Simulation summary

r²SCAN+rVV10 gives P42/nmc-phase HfO₂ whose cation sites are 6.25% Gd and whose anion sites are 3.12% F (0 GPa, Hf₃₀Gd₂O₆₂F₂ quasirandom supercell, single configuration) (remark: the tetragonal cell is distorted, and is tetragonal only on average) a ρ of 10.346 g/cc and an effective frequency of the polar phonons of 185 cm^-1.

rev-vdW-DF2 gives solid Mn(C5H4tBu)2 (molecular crystal, space group P21/c, 2 formula units per primitive cell) a mass density of 1.308 g/cc and a unit-cell length along the unique axis of 11.016 angstrom.

r²SCAN+rVV10 predicts that GaN (wurtzite), Zn content 16.7% and Zr content 16.7% of cation sites ((0001) film, ε_xx = ε_yy = +2%, single SQS cell (Ga₃₂Zn₈Zr₈N₄₈)) has a ρ of 5.839 g/cc, an effective polar phonon frequency perpendicular to c of 493 cm^-1 and an effective polar phonon frequency parallel to c of 392 cm^-1.

PBEsol gives antisite disorder in PtSi [Pnma] (long-range order parameter 0.50, where 1 is ordered and 0 random) (remark: the perfect host distorts too; the lattice partly rebuilt itself on relaxing; a cell changed shape, which a film might not allow; not fully relaxed) a mass density of 11.9 g/cc and a ΔV/V_0 vs. the defect-free crystal with equal site count (uncertainty ≥ 0.5 percentage points) of 4.1 %.

r²SCAN+rVV10 gives vacancy-compensated Ba-doped Pca2₁ ZrO₂, Ba on 3.12% of cation sites and vacancies on 1.56% of O sites ((111) film, ε_xx = ε_yy = 0%, single SQS cell (Zr₃₁BaO₆₃)) a ρ of 6.029 g/cc and an effective frequency of the polar phonons of 300 cm^-1.

r²SCAN+rVV10 predicts that wurtzite AlN with Sc on 4.17% of the cation sites (stress-free, one quasi-random Al46Sc2N48 cell) has a ρ of 3.295 g/cc, an effective polar phonon frequency perpendicular to c of 670 cm^-1 and an effective polar phonon frequency parallel to c of 607 cm^-1.

r²SCAN+rVV10 gives tetragonal (P42/nmc) ZrO2 with Se on 1.56% of the anion sites (no applied stress or strain, modeled with a Zr₃₂O₆₃Se cell) (remark: the tetragonal cell is distorted, and is tetragonal only on average) a ρ of 6.029 g/cc.

PBEsol gives hydrogen atoms randomly occupying carbon lattice sites in TaC [Fm3̄m] (C-site fraction 12%, overall site fraction 5.8/100) a mass density of 14.7 g/cc and a ΔV/V_0 vs. the defect-free crystal with equal site count (uncertainty ≥ 0.5 percentage points) of -0.9 %.

r²SCAN+rVV10 gives tetragonal (P42/nmc) HfO2 with Zr on 25% of the cation sites, with the dopants filling adjacent cation planes in turn, normal to the polar phase's c axis (stress-free, Hf24Zr8O64 cell) a ρ of 9.461 g/cc and an effective frequency of the polar phonons of 161 cm^-1.

PBEsol gives randomly placed interstitial N atoms in Ti [P63/mmc] (6.2 per 100 lattice sites) a mass density of 4.76 g/cc and a ΔV/V_0 vs. the defect-free crystal with equal site count (uncertainty ≥ 0.5 percentage points) of 1.7 %.

r²SCAN+rVV10 gives wurtzite AlN with Mg on 33.3% of the cation sites and Ta on 16.7% of the cation sites (stress-free, one quasi-random Al24Mg16Ta8N48 cell) a ρ of 4.702 g/cc, an effective polar phonon frequency perpendicular to c of 596 cm^-1 and an effective polar phonon frequency parallel to c of 481 cm^-1.

rev-vdW-DF2 predicts that solid Ni(C14H23)2 (C14H23 has SMILES CC(C)c1cc(C(C)C)c(C(C)C)[cH-]1) (molecular solid, space group: P1̄, formula units per primitive cell: 1) has a mass density of 1.207 g/cc and a lowest optical phonon frequency ω_opt(Γ) of 30 cm^-1.

r²SCAN+rVV10 predicts that vacancy-compensated Gd-doped Pca2₁ ZrO₂, Gd on 6.25% of cation sites and vacancies on 1.56% of O sites ((001) film, ε_xx = ε_yy = +3%, single SQS cell (Zr₃₀Gd₂O₆₃)) has a ρ of 5.873 g/cc and an effective frequency of the polar phonons of 262 cm^-1.

r²SCAN+rVV10 gives La-doped wurtzite AlN with La on 4.17% of cation sites (0 GPa, Al₄₆La₂N₄₈ quasirandom supercell, single configuration) a ρ of 3.533 g/cc, an effective polar phonon frequency perpendicular to c of 629 cm^-1 and an effective polar phonon frequency parallel to c of 569 cm^-1.

r²SCAN+rVV10 gives o-ZrO₂ (Pca2₁, polar) ((011) epitaxial film, in-plane biaxial strain +1%) a ρ of 5.967 g/cc and an effective frequency of the polar phonons of 297 cm^-1.

PBEsol predicts that oxygen atoms randomly occupying nitrogen lattice sites in TiN [Fm3̄m] (N-site fraction 24%, overall site fraction 12.0/100) has a mass density of 5.50 g/cc and a ΔV/V_0 vs. the defect-free crystal with equal site count (uncertainty ≥ 0.5 percentage points) of 0.9 %.

rev-vdW-DF2 predicts that solid Ni(C4H11NO)(acac)2 (C4H11NO has SMILES CN(C)CCO) (molecular crystal, space group P1̄, Z = 2 in the primitive cell) has a mass density of 1.398 g/cc and a lowest optical phonon frequency ω_opt(Γ) of 37 cm^-1.

r²SCAN+rVV10 gives tetragonal (P42/nmc) ZrO2 with Y on 18.8% of the cation sites and compensating vacancies on 4.69% of the O sites (stress-free, one quasi-random Zr26Y6O61 cell) (remark: nearer to cubic than to tetragonal) a ρ of 5.925 g/cc and an effective frequency of the polar phonons of 248 cm^-1.

r²SCAN+rVV10 predicts that Sn-alloyed polar Pca2₁ ZrO₂ with Sn on 6.25% of cation sites (0 GPa, Zr₃₀Sn₂O₆₄ quasirandom supercell, single configuration) has a ρ of 6.120 g/cc and an effective frequency of the polar phonons of 303 cm^-1.

r²SCAN+rVV10 predicts that vacancy-compensated Cr-doped Pca2₁ HfO₂, Cr on 6.25% of cation sites and vacancies on 1.56% of O sites (0 GPa, Hf₃₀Cr₂O₆₃ quasirandom supercell, single configuration) has a ρ of 10.201 g/cc and an effective frequency of the polar phonons of 315 cm^-1.

PBEsol predicts that molybdenum atoms randomly occupying silicon lattice sites in MoSi₂ [I4/mmm] (Si-site fraction 18%, overall site fraction 12.2/100) (remark: a cell changed shape, which a film might not allow) has a mass density of 7.08 g/cc and a ΔV/V_0 vs. the defect-free crystal with equal site count (uncertainty ≥ 0.5 percentage points) of 4.2 %.

r²SCAN+rVV10 gives Ti-doped tetragonal Hf₀.₅Zr₀.₅O₂ (P42/nmc) with 12.5% of the cation sites substituted (in-plane lattice fixed to the polar phase's (001) plane at +2% biaxial strain, most stable orientation of this phase, one Hf₁₄Zr₁₄Ti₄O₆₄ special quasirandom structure) (remark: the tetragonal cell is distorted, and is tetragonal only on average) a ρ of 7.614 g/cc and an effective frequency of the polar phonons of 240 cm^-1.

r²SCAN+rVV10 gives O-deficient, Mg-doped monoclinic ZrO₂ (P21/c), 3.12% of cation sites holding Mg and 1.56% of O sites empty for charge neutrality (in-plane lattice fixed to the polar phase's (111) plane at +1% biaxial strain, most stable orientation of this phase, one Zr₃₁MgO₆₃ special quasirandom structure) (remark: the monoclinic phase is strongly distorted) a ρ of 5.982 g/cc and an effective frequency of the polar phonons of 332 cm^-1.

r²SCAN+rVV10 predicts that aluminum and vanadium co-doped ZrO₂, monoclinic P21/c polymorph, 9.38% and 9.38% of cation sites respectively (0 GPa, Zr₂₆Al₃V₃O₆₄ quasirandom supercell, single configuration) has a ρ of 5.493 g/cc and an effective frequency of the polar phonons of 340 cm^-1.